Compound & Space group & Case & Method & Remark & Result \\
\hline
ordered Hf$_{0.5}$Zr$_{0.5}$O$_{2}$ & Pc & (V$_\text{O}$–V$_\text{O}$) defect complex, polar orthorhombic phase, Hf and Zr in alternate (001) planes, charge +2, on the O site with 2 Hf at 2.04 to 2.13 Å and 1 Zr at 2.17 Å and the O site with 2 Hf at 2.12 to 2.24 Å and 2 Zr at 2.15 to 2.26 Å, atom: O with 2 Hf at 2.09 to 2.72 Å and 2 Zr at 2.12 to 2.30 Å, 2.3 Å from the defect & r2SCAN ΔSCF & such values missed their lab check & core-level O 1s binding-energy shift (relative to the same site in the perfect crystal) 0.66 eV; core-level O 1s binding-energy shift (relative to the mean over O's sites in the perfect crystal) 0.44 eV; initial-state part of the O 1s shift (relative to the same site in the perfect crystal) 0.84 eV; final-state (screening) part of the O 1s shift (relative to the same site in the perfect crystal) -0.18 eV \\
an N vacancy in a stack of amorphous Al2O3 between TaN(001) electrodes with 4.8 more O per nm² & - & in the electrode's outer plane at interface 1, at a site bonded to 5 Ta, 8.0×10¹³ per cm² & GGA-PBEsol & one site in one model; includes a wider rearrangement of the stack; only its sign was checked against measurements & shift of the electron barrier (positive if the effective work function rises) 0.16 eV \\
amorphous In-Ga-Zn oxide (In:Ga:Zn = 1:2:1) & - & O atom (bonded to 2 In and 1 Ga; 2.89 Å from the defect) at an O vacancy holding one H (charge -1; as H on metal; the missing O was bonded to 2 In and 1 Ga; nearest metals Ga at 1.6 Å, In at 1.9 Å, In at 2.3 Å, In at 3.2 Å and Zn at 3.3 Å) & HSE06 on r2SCAN geometries & such values missed their lab check; a learned potential made the glass; metals trap two of the electrons, and in HSE06 such forms are almost never as stable as charge +1 & quadrupole coupling C_Q of ¹⁷O 5.68 MHz \\
rutile-type TiO$_{2}$ with 2 substitutional Al on the Ti sublattice and 1 vacancy on the O sublattice per 16-formula-unit cell & - & lowest-energy configuration found, (101) film coherently strained to MoO$_{2}$, space group P1, ideal rutile axes & GGA-PBEsol & not checked against measurements; the rutile cell can't hold a distortion that may lower it; for one orientation of the dopants & lattice constant a 4.631 Å; lattice constant b 4.846 Å; lattice constant c 2.903 Å; volume per formula unit 32.52 Å³; largest deviation of a cell angle from 90° 2.8 degrees \\
the aqueous cleavage of the Si-O bond of Si(OH)3-OB(OH)2 (a cluster model of borosilicate glass) by HF2⁻ & - & 3 further explicit waters, etchant at 1 mol/L, associative path & LC-ωPBE-D3(BJ)/SMD//B3LYP-D4 & this method missed its lab check & Gibbs energy of the reactant complex relative to the separated reactants (25 °C) 10.7 kJ/mol; Gibbs energy of the first transition state relative to the separated reactants (Si-F forms, 25 °C) 40.0 kJ/mol; Gibbs energy of the first intermediate relative to the separated reactants (adduct, 25 °C) 25.9 kJ/mol; Gibbs energy of the second transition state relative to the separated reactants (H transfer, 25 °C) 40.4 kJ/mol; Gibbs energy of the second intermediate relative to the separated reactants (adduct, 25 °C) 32.9 kJ/mol; Gibbs energy of the third transition state relative to the separated reactants (Si-O breaks, 25 °C) 44.5 kJ/mol \\
SiHI$_{3}$* dissociation to SiHI$_{2}$* + I* on the NiSi(111) surface exposing both Ni and Si & - & - & RPBE//rev-vdW-DF2 & the saddle is mainly another motion than the bond's breaking; further bonds break past the saddle & energy of the transition state relative to the gas-phase reactant 0.45 eV \\
free-standing cubic (P$\bar{4}$3m) ZrO$_{2}$(111) slab with 5 cation layers & - & at -6% biaxial strain, bare, held to its symmetry & LDA on r2SCAN+rVV10 geometries & not checked against measurements & energy of the equally strained crystal that it was cut from relative to the bulk monoclinic (P21/c) phase without strain 208.9 meV per cation \\
3C-SiC & - & N$_\text{i}$, 3C polytype, charge 0, spin 1/2, about C2v symmetry, nucleus: Si with 4 C at 1.85 to 1.89 Å, 4.41 Å from the atom with the most spin, mean of 4 alike & HSE & the isotropic part lacks core polarization & isotropic ²⁹Si hyperfine coupling a -8.04 MHz; axial ²⁹Si hyperfine coupling b (A∥ = a + 2b) -1.09 MHz \\
wz-AlN & - & (0001) thin film, in-plane biaxial strain +2%, homogeneous ferroelectric switching along the path through the planar h-BN-like configuration & GGA-PBEsol & not checked against measurements & switching barrier 250.1 meV per formula unit \\
Cl-Si(100) surface (2×1, 1 Cl on each dimer atom) & - & etch step (*Si)2(*SiCl)Si• + CH2F2(g) → (*Si)2(*SiCl)SiF + CH2F(g) (the dangling bond taking F from CH2F2), computational cell spanning 1.18 nm² in the surface plane & transition-state theory on HSE06-D3(BJ)//r2SCAN+rVV10 & this method missed its lab check on barriers; its electronic state is in doubt; semilocal DFT tends to lower or remove radicals' barriers & log10 of the rate of crossing the barrier in s⁻¹ (from the gas at 1 Torr, per free site, 25 °C) -10.0; log10 of the rate of crossing the barrier in s⁻¹ (from the gas at 1 Torr, per free site, 250 °C) -4.3; log10 of the rate of crossing the barrier in s⁻¹ (from the gas at 1 Torr, per free site, 600 °C) -1.0; log10 of the rate constant of crossing the barrier in s⁻¹ (from the adsorbed state, 25 °C) -2.4; log10 of the rate constant of crossing the barrier in s⁻¹ (from the adsorbed state, 250 °C) 4.2 \\
Pt & Fm-3m & in shear on (001) along [110], other stresses relaxed & RPBE & the same calculation in r2SCAN missed its lab check; sensitive to the electronic smearing; in r2SCAN an instability sets in before the peak & ideal shear strength (first peak of the true stress) 4.28 GPa \\
gas-phase electron-impact dissociative ionization e + Rh(SiH$_{3}$)(CO)$_{4}$ → Rh(CO)$_{4}$⁺ + SiH$_{3}$ + 2e & - & - & PBE0-D3(BJ)//ωB97X-D3(BJ) & not checked against measurements & thermochemical threshold energy at 0 K 9.29 eV \\